DFT results

At the r2SCAN level, FeU2S5 (C2/c) shows an electron effective mass at 17° from the normal to the ab plane of 12 mₑ, an effective electron mass in the b direction of 17 mₑ and an effective electron mass at 17° to the a direction of 26 mₑ.

According to r2SCAN+rVV10, Li(NH3)2Br (C2/c) has a conduction-band effective mass of 0.47 mₑ.

At the r2SCAN+rVV10 level, α-PtO2 (P63mc) shows an electron density-of-states effective mass of 3.4 mₑ, an effective density of states in the conduction band at 300 K of 1.6e+20 per cm³, an E_CB2 − E_CB1 of 0.56 eV, a hole effective mass of 4.1 mₑ, a hole DOS effective mass of 9.0 mₑ and a VB effective density of states at 300 K of 6.7e+20 per cm³.

At the r2SCAN+rVV10 level, rock salt MgTe shows a number of electrons in occupied 5s states per Te atom of 1.9, a centre of gravity of the occupied Te 5s states with respect to the top of the valence band of -10.58 eV, a number of electrons in occupied 5p states per Te atom of 5.3 and a centre of gravity of the occupied Te 5p states with respect to the top of the valence band of -2.15 eV.

At the r2SCAN+rVV10 level, Fr2LiBiBr6 (Fm-3m) shows a V_zz(Fr) of 0.00 ×10²¹ V/m², a V_zz(Li) of 0.00 ×10²¹ V/m², a V_zz(Bi) of 0.00 ×10²¹ V/m², a V_zz(Br) of 23.3 ×10²¹ V/m², an asymmetry parameter of the electric field gradient at Br of 0.00 and a size of the Br NMR quadrupolar coupling C_Q of 174 MHz.

According to r2SCAN, Ag2Ga4Al3 (P-1) has a plasma energy ħω_p of 6.59 eV, a v_F,rms of 9.75 ×10⁵ m/s, an interconnect figure of merit ρλ of 12.0 ×10⁻¹⁶ Ω m², a smallest intraband plasma frequency of 6.15 eV, a ħω_p (max) of 7.35 eV and an electrical resistivity times electron mean free path (ρ·λ) for transport along the best axis of 10.0 ×10⁻¹⁶ Ω m².

According to r2SCAN, ScTaGa (P4/nmm) has a hyperbolic spectral bandwidth Δ(ħω) of 0.14 eV and an avg. Im ε_inter for λ from 800 to 2500 nm of 29.

According to r2SCAN+rVV10, Na3Mg2PaTe6 (C2/m) has an energy spacing of the two uppermost valence bands of 0.08 eV.

At the r2SCAN+U level, Sr3Mn2O6 (I4/mmm) shows a compression modulus of 128 GPa.

At the r2SCAN level, CaNiSn4 (Cmcm) shows a size of the Ni NMR quadrupolar coupling C_Q of 3.11 MHz and a highest nuclear quadrupole resonance frequency of nickel of 1.56 MHz.

According to r2SCAN, MgS2 (Pa-3) has a slope of E_g versus pressure of 12.4 meV/GPa, a calculated volume deformation potential of the band gap a_V of -0.83 eV, a calculated V(∂E_g^dir/∂V) of 1.17 eV and an inverse volume compressibility of 66.4 GPa.

At the r2SCAN+rVV10 level, SrHfBi3 (Pbcm) shows a Fermi-level density of states of 0.51 per eV per atom.

At the r2SCAN level, LuCd2 (P6/mmm) shows a mean atomic volume of 23.1 Å3/atom.

At the r2SCAN+rVV10 level, Ba3Ga2Sb4 (C2/c) shows a V_zz(Ga) of 1.17 ×10²¹ V/m², an asymmetry parameter of the electric field gradient at Ga of 0.77, a size of the Ga NMR quadrupolar coupling C_Q of 4.83 MHz and a highest nuclear quadrupole resonance frequency of gallium of 2.64 MHz.

At the r2SCAN+U level, InCr2F6 (C2) shows a conduction-band effective mass at 13° from [10−1] of 2.8 mₑ, an effective electron mass in the b direction of 9.9 mₑ and a conduction-band effective mass at 10° from [101] of 18 mₑ.

According to r2SCAN+U, Li4Mn5O10 (P-1) has a conduction-band effective mass of 2.20 mₑ.

According to r2SCAN, auricupride (Cu3Au) has a number of electrons in occupied 3d states per Cu atom of 9.8, a centroid of the occupied Cu 3d PDOS (E_F = 0) of -2.78 eV, a number of electrons in occupied 5d states per Au atom of 9.7 and a centroid of the occupied Au 5d PDOS (E_F = 0) of -5.32 eV.

According to r2SCAN, Li2Tl(CO3)(PO4) (P21/m) has a number of electrons in occupied 6s states per Tl atom of 0.8, a centre of gravity of the occupied Tl 6s states with respect to the top of the valence band of -6.25 eV, a number of electrons in occupied 6p states per Tl atom of 0.7, a centre of gravity of the occupied Tl 6p states with respect to the top of the valence band of -4.41 eV, a number of electrons in occupied 2p states per C atom of 1.4 and a centre of gravity of the occupied C 2p states with respect to the top of the valence band of -5.83 eV.

According to r2SCAN, Mg6Sb2N (Fm-3m) has a λ_dip (reflectance) of 520 nm and a R at the reflectance dip of 41 %.

According to r2SCAN, La3Ir2Zn4 (C2/m) has a mean atomic volume of 22.1 Å3/atom.

According to r2SCAN, double perovskite Ba2LuSbO6 has a compression modulus of 149 GPa.

At the HSE06 level, Ba3InRu2O9 (P-3m1) shows a calculated E_g of 0.00 eV.

At the r2SCAN shifted to the HSE06 gap level, Na3SiO3(OH)·H2O (P21/c) shows a refractive index (589 nm, 32° from c) of 1.51, a refractive index n along [010] at λ = 589 nm of 1.52 and a principal refractive index at 589 nm (17° from a) of 1.53.

At the r2SCAN level, InNbO4 (Pnc2) shows an inverse volume compressibility of 163 GPa. When InNbO4 (wolframite, P2/c) is measured, the bulk modulus is 179 GPa.

According to r2SCAN, SrGa2SiO6 (C2/c) has a theoretical density of 4.29 g/cm3.

According to r2SCAN+rVV10, HfP2Se6 (Fdd2) has a V_zz(Hf) of -7.46 ×10²¹ V/m², an asymmetry parameter of the electric field gradient at Hf of 0.31, a size of the Hf NMR quadrupolar coupling C_Q of 608 MHz, a highest nuclear quadrupole resonance frequency of hafnium of 129 MHz, a V_zz(P) of 0.53 ×10²¹ V/m² and an asymmetry parameter of the electric field gradient at P of 0.09.

At the r2SCAN level, TiAu2Zn6 (C2/m) shows a λ_dip (reflectance) of 410 nm and a R at the reflectance dip of 59 %.

According to r2SCAN, Nb3V4Fe2 (P-1) has a ⟨q_Bader⟩(Nb) of 0.57 e, a ⟨q_Bader⟩(V) of 0.14 e and a ⟨q_Bader⟩(Fe) of -1.13 e.

According to r2SCAN, Sc4Pd3Ge (R-3m) has an ε_2^inter(3 eV) of 7.7 and an ε_2^inter(5 eV) of 14.

According to r2SCAN, CaYAu2Ga4 (Amm2) has an elastic constant C11 of 140 GPa, an elastic constant C12 of 73.3 GPa, an elastic constant C13 of 39.9 GPa, an elastic constant C22 of 165 GPa, an elastic constant C23 of 48.9 GPa and an elastic constant C33 of 177 GPa.

At the r2SCAN+rVV10 level, Zr2TaSe6 (C2/m) shows a V_zz(Zr) of -3.54 ×10²¹ V/m², an asymmetry parameter of the electric field gradient at Zr of 0.35, a size of the Zr NMR quadrupolar coupling C_Q of 15.1 MHz, a highest nuclear quadrupole resonance frequency of zirconium of 4.42 MHz, a V_zz(Ta) of -14.5 ×10²¹ V/m² and an asymmetry parameter of the electric field gradient at Ta of 0.61.

According to r2SCAN, V8W (I4/mmm) has a resistivity–mean free path product along the worst axis of 10.8 ×10⁻¹⁶ Ω m².